Simulation summary

Within DFT-PBE, BaAu2Bi2 (P21/m) is found to have a minimum directional plasma frequency of 1.64 eV, a maximum directional plasma frequency ωp,max of 4.13 eV, a r.m.s. velocity on the Fermi surface of 6.08 10⁵ m/s, a ρ0λ of 27.3 10⁻¹⁶ Ω m², a resistivity times electron mean free path along the axis where the product is smallest of 19.7 10⁻¹⁶ Ω m² and a highest ρλ among the transport axes of 82.5 10⁻¹⁶ Ω m².
Within DFT-r2SCAN, Li5Pd4 (#164) is found to have a minimum directional plasma frequency of 4.68 eV, a maximum directional plasma frequency ωp,max of 5.98 eV, a r.m.s. velocity on the Fermi surface of 7.21 10⁵ m/s, a ρ0λ of 14.0 10⁻¹⁶ Ω m², a resistivity times electron mean free path along the axis where the product is smallest of 10.4 10⁻¹⁶ Ω m² and a highest ρλ among the transport axes of 17.0 10⁻¹⁶ Ω m².
Within DFT-r2SCAN, Hf3S6Sr (#12) is found to have a minimum directional plasma frequency of 1.00 eV, a maximum directional plasma frequency ωp,max of 4.26 eV, a r.m.s. velocity on the Fermi surface of 5.82 10⁵ m/s, a ρ0λ of 23.3 10⁻¹⁶ Ω m², a resistivity times electron mean free path along the axis where the product is smallest of 15.9 10⁻¹⁶ Ω m² and a highest ρλ among the transport axes of 283.8 10⁻¹⁶ Ω m².
Within DFT-PBE, Ge6Sc3Y7 (#189) is found to have a minimum directional plasma frequency of 1.50 eV, a maximum directional plasma frequency ωp,max of 1.66 eV, a r.m.s. velocity on the Fermi surface of 1.99 10⁵ m/s, a ρ0λ of 43.6 10⁻¹⁶ Ω m², a resistivity times electron mean free path along the axis where the product is smallest of 34.0 10⁻¹⁶ Ω m² and a highest ρλ among the transport axes of 50.8 10⁻¹⁶ Ω m².
Within DFT-r2SCAN, PdSrTl2 (#63) is found to have a minimum directional plasma frequency of 3.84 eV, a maximum directional plasma frequency ωp,max of 4.82 eV, a r.m.s. velocity on the Fermi surface of 6.03 10⁵ m/s, a ρ0λ of 16.7 10⁻¹⁶ Ω m², a resistivity times electron mean free path along the axis where the product is smallest of 13.6 10⁻¹⁶ Ω m² and a highest ρλ among the transport axes of 20.2 10⁻¹⁶ Ω m².
AuGe2SbTe4 (#65) was studied in r²SCAN+rVV10, where its minimum directional plasma frequency equals 3.71 eV, its maximum directional plasma frequency ωp,max equals 3.98 eV, its r.m.s. velocity on the Fermi surface equals 7.80 10⁵ m/s, its ρ0λ equals 28.9 10⁻¹⁶ Ω m², its resistivity times electron mean free path along the axis where the product is smallest equals 26.6 10⁻¹⁶ Ω m² and its highest ρλ among the transport axes equals 32.8 10⁻¹⁶ Ω m².
SrCuPF (P4/nmm) was studied in DFT-PBEsol, where its minimum directional plasma frequency equals 0.35 eV, its maximum directional plasma frequency ωp,max equals 4.39 eV, its r.m.s. velocity on the Fermi surface equals 5.06 10⁵ m/s, its ρ0λ equals 19.5 10⁻¹⁶ Ω m², its resistivity times electron mean free path along the axis where the product is smallest equals 13.1 10⁻¹⁶ Ω m² and its spin polarization of the current (negative for minority spin) equals 0.0 %.
InMg2 (#189) was studied in DFT-r2SCAN, where its minimum directional plasma frequency equals 5.42 eV, its maximum directional plasma frequency ωp,max equals 7.30 eV, its r.m.s. velocity on the Fermi surface equals 9.79 10⁵ m/s, its ρ0λ equals 14.0 10⁻¹⁶ Ω m², its resistivity times electron mean free path along the axis where the product is smallest equals 10.5 10⁻¹⁶ Ω m² and its highest ρλ among the transport axes equals 16.8 10⁻¹⁶ Ω m².
CaAg2Si2 (I4/mmm) was studied in DFT-r2SCAN, where its minimum directional plasma frequency equals 5.18 eV, its maximum directional plasma frequency ωp,max equals 6.28 eV, its r.m.s. velocity on the Fermi surface equals 9.36 10⁵ m/s, its ρ0λ equals 15.0 10⁻¹⁶ Ω m², its resistivity times electron mean free path along the axis where the product is smallest equals 11.8 10⁻¹⁶ Ω m² and its highest ρλ among the transport axes equals 17.3 10⁻¹⁶ Ω m².
Within DFT-r2SCAN, Ag4KSb2 (#166) is found to have a minimum directional plasma frequency of 0.56 eV, a maximum directional plasma frequency ωp,max of 4.55 eV, a r.m.s. velocity on the Fermi surface of 7.27 10⁵ m/s, a ρ0λ of 27.4 10⁻¹⁶ Ω m², a resistivity times electron mean free path along the axis where the product is smallest of 18.4 10⁻¹⁶ Ω m² and a spin polarization of the current (negative for minority spin) of 0.0 %.
Within DFT-r2SCAN, B2BeCe3Li3 (#189) is found to have a minimum directional plasma frequency of 1.76 eV, a maximum directional plasma frequency ωp,max of 2.41 eV, a r.m.s. velocity on the Fermi surface of 1.62 10⁵ m/s, a ρ0λ of 22.2 10⁻¹⁶ Ω m², a resistivity times electron mean free path along the axis where the product is smallest of 15.1 10⁻¹⁶ Ω m² and a highest ρλ among the transport axes of 28.9 10⁻¹⁶ Ω m².
Within DFT-r2SCAN, eta-Hf3N2 (R-3m) is found to have a minimum directional plasma frequency of 3.22 eV, a maximum directional plasma frequency ωp,max of 4.15 eV, a r.m.s. velocity on the Fermi surface of 5.22 10⁵ m/s, a ρ0λ of 20.8 10⁻¹⁶ Ω m², a resistivity times electron mean free path along the axis where the product is smallest of 16.9 10⁻¹⁶ Ω m² and a highest ρλ among the transport axes of 23.6 10⁻¹⁶ Ω m².
NbTe2 (#227) was studied in r²SCAN+rVV10, where its minimum directional plasma frequency equals 2.91 eV, its maximum directional plasma frequency ωp,max equals 2.91 eV, its r.m.s. velocity on the Fermi surface equals 3.55 10⁵ m/s, its ρ0λ equals 21.6 10⁻¹⁶ Ω m², its resistivity times electron mean free path along the axis where the product is smallest equals 21.6 10⁻¹⁶ Ω m² and its highest ρλ among the transport axes equals 21.6 10⁻¹⁶ Ω m².
InS2Ta (#187) was studied in DFT-r2SCAN, where its minimum directional plasma frequency equals 2.86 eV, its maximum directional plasma frequency ωp,max equals 4.04 eV, its r.m.s. velocity on the Fermi surface equals 5.67 10⁵ m/s, its ρ0λ equals 21.9 10⁻¹⁶ Ω m², its resistivity times electron mean free path along the axis where the product is smallest equals 18.1 10⁻¹⁶ Ω m² and its highest ρλ among the transport axes equals 38.0 10⁻¹⁶ Ω m².
Within DFT-PBE, Mg6NiGa2 (P-62m) is found to have a minimum directional plasma frequency of 5.05 eV, a maximum directional plasma frequency ωp,max of 5.57 eV, a r.m.s. velocity on the Fermi surface of 7.16 10⁵ m/s, a ρ0λ of 13.9 10⁻¹⁶ Ω m², a resistivity times electron mean free path along the axis where the product is smallest of 13.3 10⁻¹⁶ Ω m² and a highest ρλ among the transport axes of 14.3 10⁻¹⁶ Ω m².